DFT results

| crystal | space group | case | functional | remark | result |
|---|---|---|---|---|---|
| hydroxylated monoclinic HfO2(-111) slab carrying 2.3 terminal OH groups, 2.3 bridging OH groups and 2.3 H2O molecules per square nanometer of surface | - | surface Hf atom (bonded to 6 O, and to O of the adsorbate; 1.9 Å below the adsorbate-free surface's top heavy atom) beside reacted HCOOH (split into CHO2 (on Hf) and H (on O)), θ = 0.76 nm⁻² | HSE06 ΔSCF on r²SCAN+rVV10 geometries | its lab check passed, but had no case like this; other products may be lower; less sure for a transition metal in a compound | Hf 4f7/2 relative binding energy (substrate line set to zero) 0.26 eV |
| amorphous SiO2 with 4.1 OH per nm² | - | reaction [C4H10O2Si]H* + Ru(EtCp)2 → [C4H10O2Si]Ru(EtCp)* + EtCpH (Ru(EtCp)2 = bis(ethylcyclopentadienyl)ruthenium) at a full inhibitor layer of butyltrihydroxysilane (bound by Si(nBu)(OH)3 + H* → SiC4H11O2* + H2O; 2.8 per nm²), less one molecule per cell,, 1.45 nm² cell | r²SCAN+rVV10 | an unconfirmed saddle; one patch of a glass that a learned potential made; the slab has a lower form | Bader charge of the reacting O atom at the transition state -1.45 e; Bader charge of the reacting H atom at the transition state 0.45 e; Bader charge of the reacting Ru atom at the transition state 0.76 e; Bader charge of the reacting C atom at the transition state -0.20 e |
| Mo(C6H6)2 on the (321) surface of molybdenum | - | - | detailed balance with unit sticking on r²SCAN+rVV10//rev-vdW-DF2 | the same calculation in rev-vdW-DF2 missed its lab check on binding energies | log10 of the rate constant for desorption in s⁻¹ at 200 °C -41.6; log10 of the rate constant for desorption in s⁻¹ at 300 °C -31.4; log10 of the rate constant for desorption in s⁻¹ at 400 °C -24.3 |
| Si-Si bond oxidation by peracetic acid in water (Si cluster model SiH(OH)2-SiH3) | - | with 3 extra water molecules treated explicitly, 1 mol L⁻¹ etchant, oxidation via a multistep mechanism | r²SCAN-D4/SMD//B3LYP-D4 | this method missed its lab check | activation free energy at 25 °C (largest rise from the reactants or any earlier minimum) 48.4 kJ mol⁻¹; log10(k_Eyring/s⁻¹) per bond at 25 °C with 1 mol/L etchant 4.3 |
| RuCl2(CO)3(ads) → RuCl(CO)3(ads) + Cl(ads) on the Ru(0001) surface | - | - | rev-vdW-DF2 | this method puts whole depositions too far uphill | reaction energy with each species adsorbed separately -0.90 eV |
| atomic Al adsorbed on Al-terminated θ-CuAl2(001) | - | - | optB88-vdW//rev-vdW-DF2 | the same calculation in rev-vdW-DF2 missed its lab check | E_form relative to bulk Al 0.00 eV |
| a-Si3N4 with coverages of 4.3 nm⁻² for F and 4.3 nm⁻² for NH | - | etch step (*N)3SiF + HF(g) → (*N)2SiF2 + *NH (HF breaking the Si-N back bond), Si site, starting coordination 1 F (1.58 Å) + 3 N (1.73, 1.77, 1.80 Å), rupture of the 1.80 Å bond, lateral cell area 1.16 nm² | HSE06-D3(BJ)//r²SCAN+rVV10 | not checked against measurements; its edge-sharing tetrahedra may be unusually reactive; one patch of a glass that a learned potential made; one site of one small amorphous model; the surface is metastable, as it has a lower form | ΔE (separated reactants → product) -1.91 eV |
| aqueous Y-O scission with OH⁻ as the etching species (Y(OH)2(H2O)-OY(OH)2(H2O) cluster for Y2O3) | - | 3 additional explicit water molecules, 1 M etchant, hydrolysis | PBE0-D3(BJ)/SMD//B3LYP-D4 | this method missed its lab check; includes the metal's uptake of water; the metal may hold too few waters; forms with a further bridge, which can be much lower, were left out | G(reactant complex) − G(separated reactants) at 25 °C -55.5 kJ mol⁻¹; Gibbs energy of the activated complex for yttrium–oxygen bond rupture minus that of the isolated reactants at 25 °C -29.1 kJ mol⁻¹; Gibbs free energy change from the separated reactants to the product complex at 25 °C -35.0 kJ mol⁻¹ |
| zinc-blende Ge0.5Si0.5 | - | Cr at an interstitial site, each chemical potential set to the energy per atom of the pure element | rev-vdW-DF2 with HSE06 band edges | a lower state may be missing; not checked against measurements | defect formation energy with EF halfway between the VBM and CBM 2.39 eV; lowest-formation-energy charge state at midgap 1 e |
| Hf0.5Zr0.5O2 (polar orthorhombic Pca2₁) doped with Be on 3.12% of the cation sublattice and charge-balanced by vacancies on 1.56% of O sites | - | (001)-oriented film at 0% biaxial strain, single Zr16Hf15BeO63 special quasirandom structure | r²SCAN+rVV10 | - | CN_eff(Be) 3.0; average first-shell bond length of Be 1.563 Å; CN_eff(Hf) 6.7; average first-shell bond length of Hf 2.127 Å; CN_eff(Zr) 6.6; average first-shell bond length of Zr 2.142 Å |
| otherwise H-passivated Si(001)-(2 × 1) surface | - | reaction SnH2* → Sn* + H2(g) (elimination from an adsorbed fragment; the group's H leaves with one of its own H atoms) bridging neighbouring atoms of two dimers in one row (Si and Si), 2.36 nm² supercell | HSE06-D3(BJ)//r²SCAN+rVV10 | not checked against measurements | ΔE_rxn (to separated products) 0.24 eV; reaction energy (to the adsorbed products, before desorption) 0.50 eV |
| 4H-carborundum | - | Ge atom occupying a C lattice site, 4H polytype, hexagonal carbon site, q = +2, 2 unpaired spins, without phonon-carrier scattering, defect density 1e20 cm⁻³, orientation-averaged | r²SCAN + T-matrix and Boltzmann transport | this method missed its lab check on dopants that give free carriers; the defect's scattering is probably a little low; leaves out scattering by the defect's spin or reorientation; rough, as its electronic state depends on the k-points; the force constants are rough; sensitive to a small gap between the defect's levels | kL (T = 300 K, boundary scattering length 20 nm) 21.5 W m⁻¹ K⁻¹; kL (T = 300 K, boundary scattering length 100 nm) 39.6 W m⁻¹ K⁻¹; kL (T = 300 K, boundary scattering length 1000 nm) 61.6 W m⁻¹ K⁻¹ |
| GaSb (gallium(III) antimonide) | - | Al at an interstitial site, growth conditions chosen to minimise the dopant's formation energy, Al chemical potential -0.06 eV referenced to the element | r²SCAN+rVV10 with HSE06 band edges + a hydrogenic model with r²SCAN's band mass | an unsure finite-size correction; a lower state may be missing; not checked against measurements | defect formation energy of the 0 charge state for EF at the valence band edge 2.76 eV |
| Si–O bond cleavage in Si(OH)3-OGe(OH)3 (a cluster model of SiGe oxide) by HF in aqueous solution | - | explicit solvation by 3 further H2O, 1 mol dm⁻³ etchant, by an associative mechanism | PBE0-D3(BJ)/SMD//B3LYP-D4 | this method missed its lab check; the change with temperature is unreliable | log10(k_Eyring/s⁻¹) per bond at 80 °C with 1 mol/L etchant 3.9 |
| pristine TiN(100) | - | reaction Ru(chd)(CO)3 → C9H7O3Ru* + H* (by C-H scission, on the surface's metal atoms; Ru(chd)(CO)3 = tricarbonyl(1,3-cyclohexadiene)ruthenium) at a full inhibitor layer of acetylacetone (enol) (bound by Hacac → C5H7O2* + ½ H2; 3.4 per nm²), less one molecule per cell,, 1.78 nm² supercell | optB88-vdW//r²SCAN+rVV10 | not checked against measurements; from a constrained structure, not a true saddle; its electronic state is in doubt | Ea from the adsorbed state 2.19 eV |
| InGaZnO4 in the amorphous phase | - | Ga atom (with a share of the trapped electrons; neighbours O at 1.86, 1.86 and 1.94 Å; nearest metal Ga at 2.46 Å; 3.51 Å from the defect) at an O vacancy holding one H (charge -1; as H on metal; the missing O was bonded to 2 In and 2 Zn; nearest metals In at 2.0 Å, Zn at 2.0 Å, In at 2.5 Å, Zn at 2.8 Å and Ga at 3.6 Å) | HSE06 ΔSCF on r²SCAN geometries | not checked against measurements; a learned potential made the glass; it may ionize in a larger cell; metals trap two of the electrons, and in HSE06 such forms are almost never as stable as charge +1; without the cell's charged background, about 0.2 eV higher per unit of positive charge | Ga 2p chemical shift in binding energy, referenced to the average of all Ga sites in the defect-free film -1.15 eV |
| wurtzite AlN | P63mc | Pd on Al's site, neutral, 3 unpaired electrons | r2SCAN | - | distance of the palladium atom from its nominal lattice position 0.00 Å |
| amorphous Al2O3 with 7.2 OH per nm² | - | C atom (in C12H33HfN4; bonded to 3 H and C; 1.1 Å above the adsorbate-free surface's top heavy atom) of reacted Hf(NEtMe)4 (turned into C12H33HfN4 (with H from the slab, on O)), coverage 0.45 per nm² | HSE06 ΔSCF on r²SCAN+rVV10 geometries | not checked against measurements; one small patch, and a learned potential made the glass; the surface is metastable, as it has a lower form; other products may be lower | C 1s core-level shift vs. C bound to 3 H and another C in gas-phase TEMAH 0.37 eV |
| P42/nmc Hf0.5Zr0.5O2 containing 6.25 cation% La, compensating O vacancies on 1.56% and further uncompensated O vacancies on 1.56% of the O sites | - | cell and ions relaxed to zero stress, single Hf15Zr15La2O62 SQS cell | PBEsol | not checked against measurements; the tetragonal cell is distorted, and is tetragonal only on average; the atoms moved further after the cell was relaxed, which leaves some stress | minimum pseudocubic lattice parameter 5.097 Å; intermediate-length cell edge in the pseudocubic setting 5.104 Å; max(apc, bpc, cpc) 5.185 Å |
| gas-phase reaction InCl2(OMe) → InCl(OMe) + Cl | - | - | a collision-limit estimate on r²SCAN-D4//PBE0-D3(BJ) | not checked against measurements | log₁₀ of the upper-bound high-pressure-limit rate coefficient in s⁻¹ at 200 °C -22.1; log₁₀ of the upper-bound high-pressure-limit rate coefficient in s⁻¹ at 300 °C -15.3; log₁₀ of the upper-bound high-pressure-limit rate coefficient in s⁻¹ at 400 °C -10.6 |
| the gas-phase dissociative electron attachment e⁻ + ZnCl(OCH2CF3) → Zn(OCH2CF3) + Cl⁻ | - | - | PBE0-D3(BJ)//ωB97X-D3(BJ) | not checked against measurements | thermochemical threshold Eth(0 K) 0.86 eV |
| interstitial H in amorphous Ga-Zn oxide (Ga:Zn = 2:1) | - | 168-atom sample no. 3, Fermi level at the conduction band minimum, against ½H2 | r2SCAN | a learned potential made the glass; not checked against measurements | lowest defect formation energy over all sites, charge state +1 -0.76 eV; formation energy at the most stable site in charge state -1 (hydride only at charge -1) 0.37 eV |
| Al(111) with a terrace I coverage of 3.6 nm⁻² | - | etch step *AlI + *I → AlI2(g) (the Al is an adatom, and takes I from the terrace), 1.10 nm² surface cell | RPBE//r²SCAN+rVV10 | not checked against measurements; another form of the site takes a further ligand with no barrier; other bonds change too | reaction energy excluding product desorption -0.21 eV |
| gaseous GeF3I | - | name: trifluoroiodogermane | B2GP-PLYP-D3(BJ)//ωB97X-D3(BJ) | not checked against measurements; probably a little low, as the bonds to iodine come out too short | VEA 0.59 eV; anion VDE 3.44 eV |
| rutile TiO2 codoped with 2 Sc_Ti and 2 F_O per 8 f.u. | - | most stable of the configurations tested, unstressed P1 structure, axes as in ideal rutile with a ≤ b | LDA | not checked against measurements; undoped rutile TiO2 comes out much too soft; includes local shifts around the defects | mean polar displacement Δ_Ti along a 0.029 Å; average Ti polar off-centering along b 0.017 Å; mean Ti polar displacement ⟨uc⟩ 0.100 Å |
| RhSi (rhodium monosilicide) | P213 | freestanding 0.81-nm-thick (111)-oriented thin film, thickness: 12 atomic layers, surfaces: nonequivalent, top termination: Rh, cut 0.81 Å above the next Si layer | r2SCAN | - | N(EF) 0.636 states/(eV atom) |
| aqueous cleavage of the Si-Si bond of SiH-Si under the dimer of a nine-atom cage cut from Si(100) and capped with H (a cluster model of silicon) by F⁻ | - | direct reaction in 1 M etchant without forming an adduct, 3 extra explicit solvent waters | r²SCAN-D4/SMD//B3LYP-D4 | this method missed its lab check; the change with temperature is unreliable | log10(k_Eyring/s⁻¹) per bond at 80 °C with 1 mol/L etchant -4.3 |
| 2H-WSe2 (P63/mmc) with Nb on 3.12% of the W sites (5.0×10²⁰ cm⁻³) | - | bulk layered crystal, periodic array of neutral dopants, at the undoped r2SCAN+rVV10 lattice | r²SCAN on r²SCAN+rVV10 geometries | not checked against measurements | change in the hole Fermi energy due to spin-orbit coupling (measured down from the valence band edge, rigid-band undoped host, same hole count) -0.053 eV |
| Fe(CO)⁻ + NO channel of dissociative attachment to Fe(CO)(NO) in the gas phase | - | - | PBE0-D3(BJ)//ωB97X-D3(BJ) | not checked against measurements | thermochemical threshold Eth(0 K) 1.48 eV |
| gas-phase reaction MgPhCl → MgCl + Ph | - | - | a collision-limit estimate on ωB97M(2)//PBE0-D3(BJ) | not checked against measurements | log₁₀ of the upper-bound high-pressure-limit rate coefficient in s⁻¹ at 200 °C -14.8; log₁₀ of the upper-bound high-pressure-limit rate coefficient in s⁻¹ at 300 °C -9.1; log₁₀ of the upper-bound high-pressure-limit rate coefficient in s⁻¹ at 400 °C -5.0 |
| sp²-hybridized amorphous BN | - | reaction B-N + NH3 → B-NH2 + H-N of one molecule with one B-N bond, at a typical 1.46 Å bond making B–N–B angles of 106° and 128°, target B bonded to 3 N, leaving N to 3 B | PBE0-D3(BJ) on r²SCAN+rVV10 geometries | the glass is a bond-switching model; the molecule is no longer intact at the start | computed Γ–Γ gap of the periodic cell at the reactant-complex geometry 4.04 eV |
| TaN (tantalum(III) nitride) | P-6m2 | F bound to the N vacancy, F coordinated by 6 Ta and 8 N, vacancy formation energy included, F from HF releasing H2, removed N referenced to elemental N | r²SCAN+rVV10 on rescaled r²SCAN geometries | not checked against measurements | E_sol (no ZPE) 5.61 eV; energy of solution corrected for zero-point vibrations using r2SCAN frequencies 5.55 eV |